DFT results

r2SCAN predicts that monoclinic Cu$_2$SiS$_3$ (ε_[001] = +3.6%, uniaxial) has a maximum distance from S to its first-shell neighbors of 2.328 Å and a mean lateral strain ε$_{lat}$ of -1.022 %.